First-principles data

Crystal & Symmetry & Method & Result \\
\hline
C$_{7}$H$_{6}$AgF$_{3}$N$_{4}$O$_{3}$S & P2$_{1}$ & hybrid DFT (HSE06) & calculated E$_{g}$^dir 4.89 eV; calculated fundamental gap including spin–orbit effects 4.66 eV \\
In$_{4}$Au$_{2}$Ce & Pnma & DFT (r2SCAN) & shortest Au–In distance 2.80 Å; shortest Ce–In distance 3.30 Å \\